Calculations on Sn2Pd4Ca3P2 (P-3m1) with HSE06 hybrid DFT yield a theoretical band-gap energy of 0.00 eV.

With r²SCAN+rVV10 shifted to the HSE06 gap, we obtain for UTl2GeTe4 (P2/m) a refractive index extrapolated to infinite wavelength of 3.52, an ε_∞ of 12.4, a n at 589 nm of 3.99, a long-wavelength birefringence of 0.116, a birefringence at 589 nm of 1.089 and an E_onset (direct absorption, α = 1/μm) of 1.56 eV.

Calculations on MnZn2F6 (R3) with r²SCAN+U shifted to the HSE06 gap yield an E_onset (direct absorption, α = 1/μm) of 5.67 eV, a theoretical blueshift of the absorption onset from the bandgap of 1.58 eV, an E_onset (direct absorption, α = 10/μm) of 7.71 eV, a direct absorption coefficient at 589 nm of 0.00 per μm and a theoretical maximum power conversion efficiency of a 0.5 μm thick solar cell from direct absorption of 0.0 %.

Calculations on Y5Pa2O12 (C2/m) with r2SCAN meta-GGA yield a Pa atomic magnetic moment μ(Pa) of 0.32 μ_B.

With r²SCAN+rVV10, we obtain for UPt3Cs2Se6 (Fmmm) a magnitude of the spin contribution to the uranium magnetic moment in the presence of SOC of 1.78 μ_B and a total spin moment (SOC included) of 1.90 μB per formula unit.

With r2SCAN meta-GGA, we obtain for Ti4BiN2S (P-6m2) a bulk modulus B_0 of 157 GPa.

Calculations on Sn5Co2La4 (C2/m) with r2SCAN meta-GGA yield a stiffness matrix element C11 of 91.3 GPa, a stiffness matrix element C12 of 25.3 GPa, a stiffness matrix element C13 of 47.0 GPa, a stiffness matrix element C22 of 106 GPa, a stiffness matrix element C23 of 54.2 GPa and a stiffness matrix element C33 of 110 GPa.

Calculations on CsSbBrF3 (P-1) with r2SCAN meta-GGA yield a mean Bader atomic volume of cesium of 37.2 Å³, a mean Bader atomic volume of antimony of 19.8 Å³, a mean Bader atomic volume of bromine of 41.9 Å³ and a mean Bader atomic volume of fluorine of 16.4 Å³.

Calculations on PtLi2P2 (P4/mbm) with r2SCAN meta-GGA yield a platinum 5d occupation number per atom of 8.9, a Pt 5d-band center vs. E_F (occupied states) of -4.95 eV, a phosphorus 3p occupation number per atom of 3.9 and a P 3p-band center vs. E_F (occupied states) of -4.99 eV.

With r2SCAN meta-GGA, we obtain for GaPd6V (P4/mmm) a vanadium 3d occupation number per atom of 3.6, a V 3d-band center vs. E_F (occupied states) of -1.99 eV, a palladium 4d occupation number per atom of 9.3, a Pd 4d-band center vs. E_F (occupied states) of -2.95 eV, a gallium 4s occupation number per atom of 1.3 and a Ga 4s-band center vs. E_F (occupied states) of -6.38 eV.

Calculations on Cs4ThNp3Se8 (R-3m) with r²SCAN+rVV10 yield a magnetization of 0.28 T and a spin polarization of the density of states at the Fermi level of 68 %.

With r²SCAN+rVV10, we obtain for La2PSe (Pmmn) an EFG V_zz (P) of 1.11 ×10²¹ V/m², an EFG asymmetry parameter η at the P site of 0.48, an EFG V_zz (Se) of -1.27 ×10²¹ V/m² and an EFG asymmetry parameter η at the Se site of 0.57.